Simulation summary

Crystal & Case & Theory & Remark & Result \\
\hline
parallel bilayer heterostructure with the top ZrS$_{2}$ layer translated over the bottom GaSe layer from AbbA BcA to AbbA CaB stacking & site order bottom to top, uppercase = anion, coherently strained layers & rev-vdW-DF2 & not checked against measurements; sensitive to the choice of valence shells & interlayer binding energy (in AbbA BcA stacking) 17.40 meV/Å²; sliding barrier (out of AbbA BcA stacking) 20.88 meV per unit cell; sliding barrier per area (out of AbbA BcA stacking) 1.743 meV/Å²; sliding barrier (out of AbbA CaB stacking) 5.92 meV per unit cell; peak interlayer shear stress (out of AbbA BcA stacking) 343 MPa \\
vertical stack of 4 WSe$_{2}$ monolayers in the order AbA/CaC/AcA/CbC & sites labeled bottom to top, uppercase for anions and lowercase for cations & LDA & not checked against measurements; the LDA lacks long-range dispersion & interlayer binding energy (per interface) 12.77 meV/Å² \\
bilayer α-In$_{2}$Se$_{3}$ with oppositely polarized layers (tetrahedral sides outward) sliding from AbBcA BaCcB into AbBcA CbAaC registry & anion sites in capitals, lowest plane first, at a biaxial strain of -4% & rev-vdW-DF2 & not checked against measurements; a layer's own planes slip at some shifts, so it may keep its form only by symmetry; sensitive to the choice of valence shells & interlayer binding energy 17.46 meV/Å²; peak interlayer shear stress 318 MPa \\
5-layer stack of WS2 in AbA CaC BcB CaC AbA stacking & sites labeled bottom to top, uppercase for anions and lowercase for cations & LDA & not checked against measurements; the LDA lacks long-range dispersion & interlayer binding energy (per interface) 12.09 meV/Å² \\